DFT results

- WBr5 + BCl3 → WBr4Cl + BBrCl2 (gas-phase ligand exchange): ωB97X-D3(BJ) reaction entropy at 298 K and 1 bar 11.5 J/(mol K), zero-point contribution to the reaction enthalpy -0.1 kJ/mol
- gas-phase conversion of In(CH3)(OH)2 to In(OH)3 via protonolysis by H2O with release of CH4: ωB97X-D3(BJ) reaction entropy at 298 K and 1 bar -24.4 J/(mol K), zero-point contribution to the reaction enthalpy 2.0 kJ/mol
- vapor-phase oxidative addition (OA) step CoH(PF3)3 + SiH2Cl2 → CoH(SiH2Cl)Cl(PF3)3: ωB97X-D3(BJ) (remark: an atom bridges the metal and another atom in the product) reaction entropy at 298 K and 1 bar -190.0 J/(mol K), zero-point contribution to the reaction enthalpy 7.6 kJ/mol
- the gas-phase abstraction Cu(Me-amd) + NH2 → Cu(CH3NC(CH3)NCH2) + NH3, Me-amd: N,N'-dimethylacetamidinate: ωB97X-D3(BJ) reaction entropy at 298 K and 1 bar -12.0 J/(mol K), zero-point contribution to the reaction enthalpy 8.3 kJ/mol
- NbHF4 + BH3 → NbH2F3 + BH2F (gas-phase ligand exchange): ωB97X-D3(BJ) reaction entropy at 298 K and 1 bar 14.4 J/(mol K), zero-point contribution to the reaction enthalpy 3.5 kJ/mol
- gas-phase oxidative addition of HBr to Ru(dmbd)(CO)2 to give RuH(dmbd)Br(CO)2, dmbd: 2,3-dimethylbutadiene: ωB97X-D3(BJ) (remark: the path may end in a higher isomer of the product) reaction entropy at 298 K and 1 bar -156.0 J/(mol K), zero-point contribution to the reaction enthalpy 11.8 kJ/mol
- gas-phase ligand exchange MgCp2 + AlCl3 → MgCpCl + AlCpCl2: ωB97X-D3(BJ) reaction entropy at 298 K and 1 bar 23.9 J/(mol K), zero-point contribution to the reaction enthalpy 1.8 kJ/mol
- reaction MoF5(g) + SiH4(g) → Mo(SiH3)F4(g) + HF(g): ωB97X-D3(BJ) reaction entropy at 298 K and 1 bar 7.7 J/(mol K)